DFT results

amorphous InGaZnO4, O atom (bonded to 1 In and 3 Zn; 3.57 Å from the defect) at interstitial H (charge -1; as a hydroxyl; nearest metals Ga at 2.4 Å, Ga at 2.4 Å, Zn at 2.6 Å, Zn at 3.1 Å and Zn at 3.1 Å); HSE06 on r²SCAN geometries (remark: such values missed their lab check; a learned potential made the glass; metals trap two of the electrons, and in HSE06 such forms are almost never as stable as charge +1; includes a lasting rearrangement of the glass); ¹⁷O quadrupole coupling constant (C_Q) 3.46 MHz